Calculated properties

Pd2AgAu3In3 (P-62m); r2SCAN; mean interband ε2 from 800 to 2500 nm: 50
LaRuGe2 (Pnma, no. 62); r2SCAN; mean interband ε2 from 800 to 2500 nm: 36
RhPtIn2 (P4/mmm, no. 123); r2SCAN; mean interband ε2 from 800 to 2500 nm: 13
La2PdPt4Sb3 (P-4m2, no. 115); r2SCAN; mean interband ε2 from 800 to 2500 nm: 27
Pt4AlSi (P4/mmm, no. 123); r2SCAN; mean interband ε2 from 800 to 2500 nm: 30
Ca2NiCu3Sb4 (P-4m2, no. 115); r2SCAN; mean interband ε2 from 800 to 2500 nm: 28
DyCuCd (P-62m); r2SCAN; mean interband ε2 from 800 to 2500 nm: 35
BaRhPt (Imma, no. 74); r2SCAN; mean interband ε2 from 800 to 2500 nm: 33
SrMg2Sn (P4/nmm, no. 129); r2SCAN; mean interband ε2 from 800 to 2500 nm: 13
Ba2SnGe (Amm2); r2SCAN; mean interband ε2 from 800 to 2500 nm: 9.6
Ti4GaAlO2 (P-6m2); r2SCAN; mean interband ε2 from 800 to 2500 nm: 31
Gd2Sc2Ge2O (I4/mmm, no. 139); r2SCAN; mean interband ε2 from 800 to 2500 nm: 19